With transition-state theory on r²SCAN+rVV10, we obtain for the reaction O-H* + O-In(acac)2* → (O)2In(acac)* + Hacac (later ligand exchange; following O-H* + In(acac)3 → O-In(acac)2* + Hacac; the grafted In is bonded to one O and one OH of the surface) on hydroxylated bixbyite In2O3(111), with 3.4 bridging OH per nm² (1.78 nm² cell) (remark: this method missed its lab check on barriers; a higher saddle may lie on the way; may be largely strain; the products lie above the transition state) a log10 of the rate coefficient for crossing the barrier, in s⁻¹, at 100 °C of -14.2, a log10 of the rate coefficient for crossing the barrier, in s⁻¹, at 200 °C of -8.5, a log10 of the rate coefficient for crossing the barrier, in s⁻¹, at 300 °C of -4.8 and a log10 of the rate coefficient for crossing the barrier, in s⁻¹, at 400 °C of -2.1.